Relaxed structures from a DFT study of these cases:
- an O vacancy with added NH near the interface of amorphous Al2O3 on amorphous InGaZnO4
- an O vacancy near the interface of amorphous Al2O3 on amorphous InGaZnO4

They can include metastable forms and reference structures, such as a clean host or a free molecule. Learned potentials proposed many of the starting structures, and made any amorphous part.

A periodic cell (Al52Ga20HIn20NO157Zn20, charge +5, net moment 1 μB), relaxed in HSE06:
271
Lattice="11 0 0 0 11 0 0 0 25.6374" pbc="T T T"
O 7.443 9.392 0.237
O 0.205 9.793 0.159
Ga 8.311 3.632 0.255
In 2.499 3.787 0.443
Zn 6.856 0.205 0.617
Zn 3.485 0.514 0.656
O 5.631 7.08 0.703
In 9.317 8.953 0.893
Ga 5.712 5.178 1.018
In 3.493 7.336 1.026
O 8.943 5.207 1.088
O 1.335 7.602 1.137
O 5.778 3.124 1.181
In 10.913 6.011 1.159
O 3.813 5.182 1.403
Zn 10.982 2.779 1.507
O 0.367 0.842 1.615
O 9.079 2.538 1.563
O 3.273 9.789 1.604
O 2.904 2.101 1.723
Zn 1.393 9.561 1.721
O 0.933 4.301 2.217
O 5.797 0.32 2.413
O 8.74 10.406 2.406
O 9.534 7.511 2.464
Ga 5.676 2.163 2.686
Ga 10.3 0.182 2.898
O 6.274 5.353 2.87
Zn 8.4 5.748 2.892
O 4.097 7.463 3.058
Zn 4.188 4.7 3.29
In 4.217 9.669 3.379
Ga 2.716 2.102 3.527
Zn 9.029 2.803 3.45
O 0.41 9.704 3.459
O 0.83 6.586 3.709
O 7.229 2.174 3.787
Ga 10.665 7.978 3.836
O 4.424 2.824 3.876
In 7.254 10.69 3.87
O 9.72 4.524 3.981
Ga 0.843 4.712 4.062
In 5.932 7.026 4.123
Zn 2.614 7.036 4.214
O 5.989 9.09 4.228
O 9.993 1.265 4.323
O 3.18 0.459 4.403
H 6.9 1.998 4.697
O 1.476 2.884 4.682
O 2.878 5.138 4.669
O 7.856 6.481 4.925
O 2.825 8.847 4.962
Zn 1.566 10.31 4.992
O 6.212 0.794 5.582
O 10.431 8.099 5.643
O 8.285 10.03 5.601
O 6.136 3.811 5.715
Ga 4.393 0.959 5.789
In 9.206 4.893 5.924
O 0.479 4.946 6.027
O 4.952 6.858 6.007
In 9.649 0.471 6.194
Zn 0.26 2.855 6.329
In 8.464 7.992 6.297
N 6.75 4.46 6.409
In 2.729 4.034 6.456
O 9.319 2.815 6.594
O 0.578 10.793 6.566
In 3.818 8.409 6.706
Zn 0.321 6.743 6.757
O 3.866 2.295 6.851
O 4.417 10.444 6.941
In 6.735 10.611 7.252
O 9.295 6.313 7.423
Zn 5.378 5.915 7.567
O 1.721 7.857 7.558
O 7.046 8.575 7.649
O 1.389 3.009 7.868
Ga 0.856 9.51 7.888
O 8.584 0.44 7.996
O 4.051 4.614 7.966
In 8.347 2.466 8.51
O 6.302 2.38 8.633
Ga 4.526 2.87 8.594
Zn 1.743 1.287 8.74
O 4.215 8.494 8.779
O 10.303 9.241 8.829
Ga 4.043 10.457 8.804
O 2.137 10.367 8.879
Zn 8.428 5.807 9.137
O 6.291 6.1 9.26
O 5.925 10.516 9.301
O 9.207 4.083 9.387
Zn 2.496 7.579 9.418
O 3.772 1.252 9.461
O 10.922 1.512 9.517
In 6.364 8.332 9.563
In 0.148 3.559 9.87
In 9.659 10.996 9.973
Zn 6.223 1.219 10.302
Ga 10.229 8.09 10.33
O 1.759 4.623 10.366
O 8.591 7.234 10.395
O 8.188 1.424 10.519
O 4.527 3.623 10.456
Ga 5.069 5.369 10.507
O 0.889 7.378 10.552
O 3.653 6.63 10.66
Ga 2.862 3.497 11.338
Zn 3.477 0.59 11.404
O 9.938 9.558 11.444
O 6.012 8.631 11.563
O 2.113 1.847 11.67
In 8.927 2.593 12.041
O 10.751 3.536 12.021
In 1.74 6.111 11.999
Ga 4.549 7.611 11.996
O 3.571 9.764 11.987
O 5.392 1.126 12.141
O 5.699 6.048 12.148
Zn 7.823 6.407 12.142
O 8.136 4.531 12.455
Zn 5.501 10.198 12.586
O 2.955 4.583 12.768
O 10.136 1.008 12.956
Ga 0.941 1.405 13.073
Ga 9.936 9.124 13.222
O 3.253 7.448 13.275
O 8.451 7.887 13.293
Ga 2.362 9.227 13.335
O 0.626 8.334 13.526
Zn 4.579 5.02 13.556
O 0.392 5.714 13.588
Ga 5.945 2.017 13.685
Al 10.91 4.046 13.744
O 7.8 2.141 13.818
O 1.644 10.892 13.868
O 5.939 3.799 14.029
Al 7.76 4.135 14.134
O 6.454 10.157 14.242
O 1.006 2.773 14.269
Ga 7.27 8.531 14.503
O 9.469 3.876 14.815
Al 0.537 7.01 14.759
O 9.466 9.904 14.795
In 9.317 1.023 14.95
O 7.473 5.669 15.069
O 3.168 9.259 15.065
O 5.302 1.458 15.344
O 5.752 7.664 15.345
O 4.189 5.791 15.364
Al 3.68 7.566 15.386
O 2.01 6.772 15.623
Al 2.029 10.506 15.649
O 3.105 3.468 15.811
O 10.172 7.266 15.832
Al 6.178 10.99 15.803
Al 5.863 5.772 15.934
Al 1.413 2.599 16.054
Al 2.485 5.09 16.111
Al 8.594 6.491 16.234
O 7.822 0.312 16.319
O 2.288 1.087 16.254
O 8.063 8.315 16.282
Al 9.889 9.017 16.343
O 0.573 9.69 16.327
O 10.579 1.909 16.385
Al 4.609 2.808 16.407
O 0.721 4.31 16.377
Al 9.895 3.595 16.671
O 5.777 4.145 16.778
O 5.512 9.793 16.882
Al 6.419 8.232 17.076
O 8.081 2.772 17.229
O 8.918 5.081 17.23
O 3.957 7.722 17.325
O 6.743 6.429 17.412
O 2.751 10.238 17.635
Al 7.295 4.247 17.682
Al 7.905 1.163 17.861
O 4.34 1.963 17.906
O 2.609 5.269 17.862
Al 4.17 9.366 17.92
Al 1.05 9.623 18.039
Al 2.675 1.114 18.118
O 1.551 2.551 18.087
O 10.103 9.095 18.321
Al 2.749 6.907 18.39
O 10.31 3.473 18.514
Al 1.16 4.323 18.494
O 1.371 7.988 18.541
O 6.484 0.537 18.686
Al 10.921 1.792 18.733
O 0.852 0.171 18.848
O 9.355 0.807 18.766
O 0.123 5.743 18.812
O 6.748 8.488 18.795
Al 9.486 5.022 19.199
Al 7.223 6.758 19.227
Al 10.714 7.408 19.221
O 8.965 6.833 19.269
O 7.449 4.749 19.36
Al 5.117 1.522 19.476
Al 9.476 10.265 19.607
O 4.548 9.351 19.668
O 3.373 0.883 19.842
Al 6.377 9.976 19.85
O 3.461 6.755 19.978
O 1.857 4.248 20.284
O 5.948 6.388 20.405
O 0.452 1.857 20.492
O 5.963 2.809 20.456
O 8.01 10.162 20.516
Al 0.958 0.134 20.728
Al 6.122 4.612 20.814
Al 4.842 7.765 20.782
O 2.097 9.737 20.842
O 5.57 0.361 20.907
O 9.762 4.688 20.915
O 0.12 7.437 20.941
Al 3.758 10.495 20.944
Al 2.929 5.45 21.043
O 10.462 10.227 21.022
Al 1.31 3.008 21.427
O 6.186 8.802 21.49
O 4.349 4.559 21.664
Al 1.671 8.124 21.744
Al 6.567 1.668 21.813
Al 0.053 5.745 21.78
O 3.598 8.187 22.034
O 1.808 6.247 22.146
Al 7.598 9.608 22.147
O 8.235 2.307 22.219
O 7.174 4.812 22.309
Al 8.864 4.154 22.361
O 0.958 0.363 22.544
O 2.659 2.405 22.483
O 0.437 3.959 22.598
O 3.854 10.909 22.747
Al 10.59 10.13 22.831
Al 4.104 3.324 22.913
O 9.041 9.001 22.986
O 7 0.081 23.051
O 5.577 2.366 23.137
O 9.763 5.867 23.056
O 0.743 8.755 23.244
Al 2.432 0.797 23.281
Al 4.1 7.848 23.648
Al 6.567 5.688 23.717
O 5.028 6.409 23.714
Al 9.239 7.372 23.728
Al 5.327 10.774 23.726
Al 8.629 1.611 23.813
O 9.943 0.443 24.144
O 9.299 3.464 24.18
O 7.559 7.088 24.231
Al 0.074 3.869 24.274
O 5.285 9.075 24.271
O 4.017 3.413 24.694
O 2.775 7.923 24.782
O 2.12 0.441 24.94
Al 5.681 2.577 25.013
Al 0.985 8.267 24.963
O 6.671 4.516 25.1
O 5.152 0.751 25.233
O 7.47 1.897 25.164
O 0.964 5.039 25.24
O 10.239 7.527 25.194
Al 6.457 8.114 25.186
O 0.594 2.489 25.255
Al 0.391 0.64 25.384

A periodic cell (Al52Ga20HIn20NO157Zn20, charge +4, net moment 2 μB), relaxed in HSE06:
271
Lattice="11 0 0 0 11 0 0 0 25.6374" pbc="T T T"
O 0.219 9.8 0.145
O 7.456 9.407 0.22
Ga 8.308 3.659 0.267
In 2.507 3.803 0.472
Zn 6.87 0.218 0.639
Zn 3.493 0.525 0.674
O 5.628 7.085 0.68
In 9.329 8.975 0.892
Ga 5.709 5.187 1.029
In 3.498 7.347 1.038
O 8.939 5.234 1.099
O 1.347 7.615 1.129
O 5.782 3.133 1.181
In 10.922 6.027 1.185
O 3.817 5.192 1.425
Zn 10.986 2.779 1.512
O 0.358 0.843 1.603
O 9.079 2.558 1.556
O 3.285 9.796 1.612
O 2.902 2.107 1.736
Zn 1.402 9.571 1.72
O 0.92 4.304 2.227
O 5.81 0.343 2.403
O 9.588 7.534 2.437
O 8.73 10.421 2.4
Ga 5.681 2.178 2.694
Ga 10.3 0.179 2.898
O 6.266 5.368 2.868
Zn 8.418 5.793 2.907
O 4.111 7.474 3.064
Zn 4.252 4.722 3.344
Zn 9.042 2.821 3.448
In 4.218 9.671 3.4
Ga 2.73 2.115 3.547
O 0.427 9.714 3.454
O 0.839 6.586 3.693
O 7.241 2.174 3.788
Ga 10.684 7.987 3.845
O 4.439 2.83 3.89
In 7.253 10.74 3.9
O 9.71 4.537 4.005
Ga 0.827 4.716 4.082
In 5.963 7.043 4.143
Zn 2.622 7.035 4.218
O 6.003 9.114 4.215
O 10.002 1.28 4.296
O 3.185 0.458 4.406
H 6.909 2.191 4.704
O 1.485 2.896 4.686
O 2.899 5.149 4.682
O 7.941 6.613 4.818
O 2.836 8.838 4.984
Zn 1.574 10.306 5.008
O 6.195 0.764 5.597
O 8.32 10.073 5.602
O 10.484 8.138 5.651
Ga 4.39 0.947 5.813
O 6.338 3.767 5.864
In 9.067 4.9 5.919
O 0.488 4.945 6.025
O 5.005 6.841 6.015
In 9.659 0.536 6.198
Zn 0.269 2.915 6.349
In 8.505 8.044 6.287
In 2.745 4.048 6.467
O 9.36 2.767 6.578
O 0.58 10.81 6.571
N 6.992 4.373 6.698
In 3.841 8.356 6.722
Zn 0.299 6.721 6.763
O 3.777 2.246 6.877
O 4.403 10.415 6.953
In 6.729 10.624 7.276
Zn 5.547 5.726 7.446
O 9.317 6.343 7.403
O 1.715 7.833 7.556
O 7.078 8.594 7.649
O 1.379 3.026 7.906
Ga 0.842 9.488 7.858
O 8.567 0.485 8.002
O 4.079 4.596 7.977
In 8.217 2.543 8.411
Ga 4.492 2.833 8.592
Zn 1.744 1.257 8.718
O 6.223 2.232 8.653
O 4.205 8.473 8.794
O 10.281 9.237 8.801
Ga 4.024 10.429 8.808
O 2.12 10.319 8.876
Zn 8.428 5.809 9.099
O 6.28 6.098 9.246
O 5.905 10.47 9.327
O 9.182 4.066 9.36
Zn 2.474 7.602 9.42
O 3.726 1.219 9.47
In 6.332 8.298 9.539
O 10.988 1.468 9.589
In 0.129 3.529 9.821
In 9.628 0.014 9.919
Zn 6.235 1.159 10.327
Ga 10.205 8.104 10.31
O 1.721 4.615 10.368
Ga 5.025 5.365 10.44
O 8.589 7.213 10.386
O 8.179 1.44 10.505
O 4.494 3.613 10.453
O 0.866 7.397 10.555
O 3.609 6.624 10.672
Ga 2.837 3.5 11.339
Zn 3.465 0.584 11.392
O 9.902 9.573 11.422
O 6.002 8.599 11.565
O 2.129 1.851 11.715
In 8.921 2.589 12.02
O 10.745 3.527 12.013
In 1.701 6.097 11.97
Ga 4.549 7.572 12
O 3.555 9.764 11.987
O 5.68 6.008 12.109
Zn 7.808 6.395 12.108
O 5.388 1.104 12.152
O 8.139 4.527 12.46
Zn 5.485 10.17 12.576
O 2.924 4.593 12.772
O 10.128 1.01 12.969
Ga 0.93 1.409 13.073
Ga 9.926 9.127 13.196
O 3.282 7.457 13.311
O 8.45 7.871 13.284
Ga 2.36 9.231 13.334
Zn 4.571 5.003 13.528
O 0.622 8.335 13.515
O 0.371 5.712 13.579
Ga 5.943 2.007 13.68
Al 10.891 4.042 13.729
O 7.797 2.142 13.818
O 1.625 10.891 13.874
O 5.928 3.789 14.032
Al 7.754 4.123 14.13
O 6.45 10.147 14.236
O 0.988 2.777 14.278
Ga 7.268 8.52 14.489
Al 0.531 7.009 14.744
O 9.464 3.877 14.822
O 9.459 9.893 14.783
In 9.316 1.019 14.945
O 7.465 5.657 15.069
O 3.154 9.263 15.074
O 5.302 1.45 15.346
Al 3.672 7.559 15.346
O 5.749 7.654 15.336
O 4.183 5.779 15.354
O 2.002 6.765 15.612
Al 2.013 10.508 15.644
O 3.098 3.46 15.814
O 10.172 7.262 15.825
Al 6.18 10.981 15.795
Al 5.852 5.763 15.926
Al 1.404 2.598 16.055
Al 2.488 5.088 16.103
Al 8.595 6.482 16.217
O 7.823 0.307 16.316
O 2.28 1.085 16.258
O 8.057 8.302 16.276
Al 9.882 9.012 16.332
O 0.56 9.695 16.331
O 10.571 1.905 16.393
Al 4.606 2.8 16.404
O 0.718 4.306 16.397
Al 9.888 3.592 16.671
O 5.769 4.138 16.779
O 5.511 9.788 16.876
Al 6.408 8.22 17.065
O 8.074 2.773 17.228
O 8.914 5.084 17.229
O 3.956 7.718 17.314
O 6.728 6.418 17.41
O 2.744 10.239 17.644
Al 7.289 4.252 17.677
Al 7.902 1.162 17.857
O 4.336 1.96 17.907
O 2.609 5.269 17.857
Al 4.165 9.362 17.909
Al 1.044 9.623 18.04
Al 2.672 1.113 18.12
O 1.546 2.548 18.093
O 10.098 9.092 18.324
Al 2.75 6.908 18.381
O 10.301 3.472 18.516
Al 1.153 4.325 18.479
O 1.367 7.985 18.535
O 6.481 0.535 18.68
Al 10.916 1.793 18.735
O 9.349 0.809 18.768
O 0.116 5.744 18.809
O 6.745 8.483 18.784
O 0.84 0.168 18.853
Al 9.481 5.021 19.2
Al 7.217 6.755 19.221
Al 10.709 7.408 19.217
O 8.959 6.831 19.275
O 7.449 4.745 19.359
Al 5.117 1.519 19.478
Al 9.477 10.267 19.608
O 4.545 9.349 19.66
O 3.367 0.885 19.845
Al 6.374 9.972 19.842
O 3.457 6.757 19.972
O 1.85 4.252 20.279
O 5.942 6.382 20.398
O 0.449 1.86 20.496
O 5.967 2.803 20.459
O 8.008 10.159 20.51
Al 0.958 0.137 20.732
Al 6.121 4.608 20.816
Al 4.84 7.763 20.777
O 2.095 9.738 20.838
O 5.566 0.357 20.899
O 9.764 4.687 20.916
O 0.121 7.44 20.936
Al 3.758 10.493 20.943
Al 2.927 5.45 21.036
O 10.459 10.236 21.027
Al 1.308 3.015 21.428
O 6.188 8.796 21.478
O 4.344 4.553 21.654
Al 1.671 8.129 21.743
Al 6.567 1.661 21.824
Al 0.053 5.75 21.778
O 3.599 8.195 22.03
O 1.809 6.252 22.141
Al 7.592 9.61 22.143
O 8.236 2.313 22.229
O 7.174 4.818 22.308
Al 8.865 4.165 22.365
O 0.964 0.365 22.547
O 2.658 2.413 22.483
O 0.441 3.969 22.604
O 3.855 10.914 22.745
Al 10.59 10.136 22.836
Al 4.101 3.333 22.921
O 6.982 0.079 23.036
O 9.759 5.879 23.048
O 9.039 9.009 22.984
O 5.575 2.376 23.138
O 0.745 8.757 23.24
Al 2.437 0.805 23.284
Al 4.103 7.843 23.644
Al 6.566 5.694 23.717
O 5.021 6.398 23.678
Al 9.24 7.381 23.73
Al 5.323 10.774 23.735
Al 8.651 1.644 23.829
O 9.948 0.455 24.143
O 9.305 3.482 24.185
O 7.556 7.097 24.223
Al 0.085 3.881 24.284
O 5.288 9.072 24.263
O 4.015 3.421 24.701
O 2.782 7.922 24.778
O 2.133 0.454 24.944
Al 5.683 2.58 25.018
Al 0.992 8.268 24.963
O 6.674 4.529 25.102
O 5.155 0.755 25.235
O 7.473 1.908 25.161
O 10.244 7.537 25.188
Al 6.467 8.129 25.188
O 0.598 2.495 25.253
O 0.968 5.05 25.254
Al 0.401 0.647 25.385

A periodic cell (Al52Ga20HIn20NO157Zn20, charge +3, net moment 1 μB), relaxed in HSE06:
271
Lattice="11 0 0 0 11 0 0 0 25.6374" pbc="T T T"
O 0.215 9.794 0.134
O 7.491 9.39 0.209
Ga 8.28 3.693 0.264
In 2.524 3.857 0.481
Zn 6.876 0.195 0.599
Zn 3.481 0.56 0.671
O 5.698 7.074 0.748
In 9.348 8.955 0.925
In 3.514 7.351 1.027
Ga 5.615 5.159 1.147
O 8.901 5.265 1.104
In 10.904 6.023 1.117
O 1.343 7.614 1.116
O 5.73 3.133 1.198
O 3.766 5.283 1.274
O 9.08 2.59 1.525
Zn 10.993 2.763 1.465
O 0.357 0.836 1.585
O 3.295 9.842 1.612
O 2.93 2.153 1.748
Zn 1.428 9.568 1.695
O 0.842 4.33 2.184
O 5.851 0.298 2.353
O 8.769 10.389 2.423
O 9.699 7.493 2.451
Ga 5.687 2.103 2.649
Ga 10.345 0.144 2.907
Zn 8.434 5.818 2.921
O 6.283 5.323 2.975
O 4.162 7.537 3.041
Zn 9.084 2.807 3.419
O 0.486 9.694 3.445
In 4.188 9.69 3.423
Ga 2.748 2.154 3.552
O 7.285 2.126 3.722
O 0.993 6.521 3.777
Ga 10.829 7.94 3.842
In 7.277 10.781 3.914
O 4.536 2.587 4.011
Ga 0.684 4.683 4.044
O 9.714 4.538 4.055
In 5.991 7.137 4.108
Zn 2.822 6.84 4.231
O 6 9.191 4.232
O 10.055 1.284 4.27
O 3.139 0.476 4.436
Zn 5.04 4.439 4.366
H 6.999 2.344 4.632
O 1.491 2.997 4.596
O 7.968 6.65 4.788
O 3.406 5.17 5.014
O 2.841 8.778 4.97
Zn 1.61 10.278 5.034
O 6.233 0.8 5.63
O 6.541 3.818 5.607
O 10.521 8.128 5.626
O 8.364 10.094 5.588
Ga 4.425 1.09 5.773
In 8.964 4.894 5.946
O 0.66 4.962 6.05
O 5.224 7.006 6.077
In 9.68 0.57 6.19
Zn 0.353 2.93 6.302
In 8.535 8.074 6.27
O 9.453 2.777 6.499
O 0.591 10.822 6.574
In 2.714 4.213 6.701
N 6.988 4.367 6.732
Zn 0.314 6.724 6.749
In 3.88 8.399 6.699
O 3.853 2.41 6.879
O 4.371 10.502 6.932
In 6.729 10.658 7.286
Zn 5.664 5.685 7.384
O 9.342 6.356 7.385
O 1.714 7.851 7.557
O 7.205 8.68 7.709
O 1.371 3.008 7.937
Ga 0.832 9.494 7.854
O 8.545 0.603 7.975
In 8.102 2.692 8.182
O 4.139 4.711 8.207
O 6.202 2.252 8.717
Ga 4.481 2.843 8.655
Zn 1.723 1.236 8.782
O 4.218 8.506 8.77
O 10.256 9.267 8.782
Ga 4.017 10.457 8.782
O 2.111 10.285 8.909
Zn 8.419 5.824 9.085
O 6.295 6.149 9.244
O 9.134 4.05 9.319
O 5.884 10.491 9.329
Zn 2.462 7.716 9.423
O 3.681 1.229 9.46
In 6.322 8.311 9.524
O 0.006 1.447 9.662
In 0.068 3.51 9.816
In 9.575 0.042 9.875
Ga 4.904 5.365 10.255
Ga 10.183 8.134 10.298
Zn 6.261 1.152 10.35
O 1.667 4.6 10.364
O 8.604 7.199 10.393
O 4.45 3.589 10.521
O 0.847 7.438 10.544
O 8.157 1.37 10.587
O 3.546 6.648 10.646
Zn 3.461 0.605 11.388
Ga 2.784 3.51 11.369
O 9.875 9.594 11.412
O 5.982 8.588 11.562
O 2.115 1.851 11.745
In 1.653 6.108 11.93
In 8.895 2.569 12.026
O 10.715 3.514 12.012
O 5.637 5.959 12.013
Ga 4.553 7.52 11.973
O 3.529 9.786 11.976
Zn 7.753 6.369 12.064
O 5.368 1.093 12.164
O 8.127 4.514 12.469
Zn 5.454 10.153 12.569
O 2.862 4.624 12.789
O 10.11 1.01 13.003
Ga 0.908 1.403 13.082
Ga 9.9 9.116 13.173
O 3.304 7.473 13.309
O 8.428 7.847 13.271
Ga 2.354 9.234 13.32
Zn 4.567 4.993 13.451
O 0.61 8.336 13.5
O 0.332 5.715 13.559
Ga 5.922 2.003 13.679
Al 10.865 4.041 13.718
O 7.774 2.143 13.845
O 1.604 10.885 13.879
O 5.899 3.786 14.036
Al 7.736 4.108 14.131
O 6.432 10.134 14.23
O 0.963 2.78 14.283
Ga 7.254 8.508 14.473
Al 0.517 7.006 14.721
O 9.449 3.88 14.831
O 9.433 9.87 14.773
In 9.299 1.003 14.952
O 7.445 5.64 15.069
O 3.136 9.258 15.073
O 5.285 1.438 15.347
O 4.166 5.763 15.325
Al 3.662 7.547 15.303
O 5.734 7.64 15.324
O 1.988 6.755 15.587
Al 1.992 10.498 15.636
O 3.079 3.445 15.814
O 10.163 7.25 15.814
Al 6.166 10.967 15.787
Al 5.827 5.743 15.91
Al 1.386 2.592 16.055
Al 2.486 5.083 16.08
Al 8.587 6.467 16.195
O 7.808 0.295 16.319
O 2.255 1.074 16.258
O 8.04 8.278 16.27
Al 9.863 8.996 16.319
O 0.537 9.688 16.326
O 10.552 1.897 16.404
Al 4.587 2.787 16.399
O 0.703 4.299 16.407
Al 9.869 3.587 16.668
O 5.745 4.124 16.777
O 5.498 9.775 16.869
Al 6.384 8.197 17.054
O 8.05 2.771 17.23
O 8.895 5.081 17.228
O 3.946 7.707 17.302
O 6.693 6.396 17.41
O 2.727 10.228 17.642
Al 7.265 4.255 17.673
O 2.596 5.266 17.838
Al 7.883 1.158 17.854
O 4.316 1.949 17.905
Al 4.149 9.35 17.896
Al 1.026 9.613 18.032
Al 2.653 1.102 18.117
O 1.53 2.539 18.092
O 10.082 9.081 18.32
Al 2.739 6.902 18.367
O 10.281 3.465 18.513
Al 1.137 4.322 18.456
O 1.351 7.974 18.523
O 6.463 0.528 18.675
Al 10.898 1.785 18.722
O 0.822 0.158 18.846
O 9.33 0.801 18.765
O 0.098 5.736 18.804
O 6.726 8.47 18.774
Al 9.462 5.013 19.195
Al 7.197 6.744 19.214
Al 10.691 7.4 19.21
O 8.94 6.824 19.273
O 7.431 4.738 19.358
Al 5.099 1.511 19.474
O 4.528 9.34 19.65
Al 9.461 10.259 19.602
O 3.347 0.876 19.844
Al 6.357 9.96 19.832
O 3.44 6.751 19.962
O 1.841 4.246 20.262
O 5.925 6.373 20.395
O 0.433 1.849 20.486
O 5.951 2.796 20.456
O 7.991 10.148 20.502
Al 0.946 0.128 20.726
Al 6.104 4.601 20.824
Al 4.824 7.754 20.768
O 2.082 9.726 20.834
O 5.548 0.348 20.89
O 9.739 4.684 20.912
O 0.107 7.434 20.927
Al 3.746 10.484 20.939
Al 2.911 5.444 21.027
O 10.444 10.23 21.02
Al 1.298 3.006 21.407
O 6.17 8.788 21.466
O 4.326 4.549 21.652
Al 1.657 8.12 21.739
Al 6.555 1.65 21.823
Al 0.036 5.743 21.769
O 3.591 8.182 22.028
O 1.792 6.244 22.13
Al 7.572 9.601 22.137
O 8.223 2.309 22.227
O 7.148 4.814 22.323
Al 8.842 4.17 22.365
O 0.955 0.353 22.541
O 2.647 2.397 22.456
O 0.428 3.96 22.58
O 3.845 10.898 22.744
Al 10.572 10.129 22.83
Al 4.086 3.316 22.911
O 6.959 0.069 23.024
O 9.746 5.878 23.037
O 9.021 8.999 22.971
O 5.568 2.375 23.127
O 0.728 8.749 23.23
Al 2.428 0.799 23.279
Al 4.105 7.85 23.646
O 5.004 6.397 23.705
Al 9.223 7.376 23.725
Al 5.31 10.764 23.741
Al 8.645 1.655 23.833
Al 6.538 5.672 23.755
O 9.931 0.447 24.128
O 9.289 3.49 24.176
O 7.548 7.074 24.223
Al 0.08 3.855 24.26
O 5.305 9.061 24.276
O 3.987 3.377 24.683
O 2.784 7.967 24.773
O 2.128 0.443 24.937
Al 5.672 2.596 25.015
Al 0.993 8.274 24.957
O 6.635 4.5 25.128
O 5.148 0.758 25.226
O 7.46 1.904 25.159
O 0.58 2.468 25.215
O 0.951 5.035 25.211
O 10.236 7.536 25.176
Al 6.48 8.105 25.215
Al 0.393 0.632 25.37
